DFT results

With DFT (r2SCAN), we obtain for monoclinic Rb2TlGaSn4 (Cc) (temperature: 300) a lattice thermal conductivity along c at 300 K by the Boltzmann equation in r2SCAN of 0.52 W/(m K).
With r2SCAN+rVV10, we obtain for rhombohedral Al3AsSe3 (R3m) (temperature: 300) a lattice thermal conductivity along c at 300 K by the Boltzmann equation in r2SCAN of 16.26 W/(m K).